Computed values

## In at the Rh(111)/β-Si3N4(0001) coincidence interface, most stable site, one solute atom per 1.56 nm², matched at 25:3 surface cells, rotated by 30°, Si3N4 strained by 2% and 2%
DFT-r2SCAN results
remark: an idealized interface, with no sites tried inside the Si3N4
solute-to-nearest-Rh distance for the In solute: 2.67 Å
solute-to-nearest-N distance for the In solute: 2.95 Å
solute-to-nearest-Si distance for the In solute: 3.03 Å
Bader charge on the In solute atom: 0.85 e
Hirshfeld magnetic moment of the In solute: 0.00 μB
Voronoi volume of the In solute: 16.1 Å^3